First-principles data

formula, space group, system, functional, remark, result
rock-salt strontium oxide, #225, uniaxial strain ∥ [111]: -2.4%, PET-MAD-S 1.6 (machine-learned potential), -, "energy relative to the unstrained cell 4.177 meV/atom; uniaxial stress, positive in tension -3.143 GPa"
PbGe8Si3, P3m1, +2.25% shear strain between [1-100] and [11-20], WC, -, energy relative to the unstrained cell 0.796 meV/atom; shear stress 0.710 GPa
A15 tungsten, -, (110) plane strained biaxially by +2.4%, EAM (force field), -, "energy relative to the unstrained cell 18.35 meV/atom; mean in-plane stress, positive in tension 8.309 GPa"
B1 zinc oxide, -, uniaxial strain ∥ [001]: +0.75%, PET-MAD-S 1.6 (machine-learned potential), -, "energy relative to the unstrained cell 0.265 meV/atom; uniaxial stress, positive in tension 1.101 GPa"
AgCuMgSnTe4, I-4, "+2% uniaxial strain along [001], other dimensions held", LDA, -, "energy relative to the unstrained cell 2.313 meV/atom; uniaxial stress, positive in tension 1.213 GPa"
BaSrAgBi, F-43m, +3% biaxial strain in the (111) plane, PET-OMAD-S (machine-learned potential), -, "energy relative to the unstrained cell 10.21 meV/atom; mean in-plane stress, positive in tension 1.580 GPa"
Ta2O5, Pmmn, "+3% uniaxial strain along [010], other dimensions held", PET-OMAD-S (machine-learned potential), doubtful, "energy relative to the unstrained cell 13.64 meV/atom; uniaxial stress, positive in tension 10.23 GPa"
Ca4AuCu, #97, (001) plane strained biaxially by +1%, SevenNet-0 (machine-learned potential), -, "energy relative to the unstrained cell 1.116 meV/atom; mean in-plane stress, positive in tension 0.597 GPa"
Hf2ZrS2Se4, #12, (001) plane strained biaxially by -3%, r2SCAN+D3(BJ), -, "energy relative to the unstrained cell 11.98 meV/atom; mean in-plane stress, positive in tension -2.802 GPa"
InGaPSb, Pmm2, +3% uniaxial strain along [100], r²SCAN, -, "energy relative to the unstrained cell 6.118 meV/atom; uniaxial stress, positive in tension 2.365 GPa"
chalcopyrite CuBSe2, I-42d, -1.5% uniaxial strain along [001], r²SCAN, -, "energy relative to the unstrained cell 1.042 meV/atom; uniaxial stress, positive in tension -1.282 GPa"
rhombohedral lanthanum aluminate, #167, uniaxial strain ∥ [1-100]: -1.2%, r²SCAN, -, "energy relative to the unstrained cell 1.016 meV/atom; uniaxial stress, positive in tension -3.263 GPa"
MgAs2O6, #162, "ε = -2.4% along [11-20], all other strain components zero", LDA, -, "energy relative to the unstrained cell 6.470 meV/atom; uniaxial stress, positive in tension -8.777 GPa"
Rb2TeO3, P321, -0.75% biaxial strain in the (0001) plane, PBEsol, -, "energy relative to the unstrained cell 0.454 meV/atom; mean in-plane stress, positive in tension -0.433 GPa"
δ-gallium selenide, #186, uniaxial strain ∥ [11-20]: -2%, rVV10, -, "energy relative to the unstrained cell 2.630 meV/atom; uniaxial stress, positive in tension -1.675 GPa"
BiTeS, #12, uniaxial strain ∥ [010]: +3.6%, PET-OMAD-S (machine-learned potential), -, "energy relative to the unstrained cell 5.153 meV/atom; uniaxial stress, positive in tension 1.479 GPa"
Al2PAs, #26, uniaxial strain ∥ [100]: +1%, GFN1-xTB (tight binding), -, "energy relative to the unstrained cell 0.597 meV/atom; uniaxial stress, positive in tension 0.886 GPa"
CuAgB2S2Se2, #5, (010) plane strained biaxially by +0.8%, PBEsol, -, "energy relative to the unstrained cell 0.744 meV/atom; mean in-plane stress, positive in tension 0.916 GPa"
SnSi7, #115, (001) plane strained biaxially by -1.2%, r²SCAN, -, "energy relative to the unstrained cell 3.264 meV/atom; mean in-plane stress, positive in tension -2.038 GPa"
ZrSnO4, #119, (001) plane strained biaxially by +0.8%, r²SCAN, -, "energy relative to the unstrained cell 1.306 meV/atom; mean in-plane stress, positive in tension 2.031 GPa"
HfZr2S2Se4, P3m1, "+1.5% biaxial strain in the (0001) plane, other dimensions held", r2SCAN+D3(BJ), -, "energy relative to the unstrained cell 5.172 meV/atom; mean in-plane stress, positive in tension 2.187 GPa"
ilmenite-type zinc metagermanate, -, (0001) plane strained biaxially by +1.2%, PBEsol, -, "energy relative to the unstrained cell 3.853 meV/atom; mean in-plane stress, positive in tension 5.126 GPa"
Tl3In2Cl2Br3, #8, (001) plane strained biaxially by +2.4%, LDA, -, "energy relative to the unstrained cell 2.373 meV/atom; mean in-plane stress, positive in tension 0.492 GPa"
HfZrTiS6, Cm, -2.4% uniaxial strain along [010], r2SCAN+D3(BJ), -, "energy relative to the unstrained cell 5.814 meV/atom; uniaxial stress, positive in tension -3.686 GPa"